{"formula": "post-perovskite MgGeO3", "sg": "Cmcm", "xc": "TASK", "directionally averaged hole effective mass (harmonic mean) [m_e]": 1.643}